First-principles data

Task: estimate the r²SCAN+rVV10 result for Sr:ZrO2 in the antipolar Pbca phase, 6.25 cation% Sr, with compensating V_O on 3.12% of O sites (epitaxial constraint: polar phase (001), biaxial strain -2%, orientation of lowest energy for this phase, 1 SQS, Zr30Sr2O62).
Answer: ECN(Sr) 7.2, mean interatomic distance from Sr to its bonded neighbors 2.520 Å, ECN(Zr) 6.5, mean interatomic distance from Zr to its bonded neighbors 2.134 Å, ECN(O) 3.3 and mean interatomic distance from O to its bonded neighbors 2.135 Å